Simulation summary

| compound | symmetry | theory | result |
|---|---|---|---|
| Ca3Pd9GeB2 | P-3m1 | r2SCAN | interband ε2 (0.5 eV) 62; interband ε2 (0.75 eV) 37; interband ε2 (1 eV) 27; interband ε2 (1.25 eV) 23; interband ε2 (1.5 eV) 19; interband ε2 (2 eV) 18 |
| InCoF6 | P-1 | r2SCAN+U shifted to the HSE06 gap | onset of direct absorption at 1 per μm 4.15 eV; computed onset above band gap 0.15 eV; onset of direct absorption at 10 per μm 5.06 eV; direct absorption at 589 nm 0.00 per μm; efficiency of an ideal solar cell 0.5 μm thick by direct absorption 0.0 % |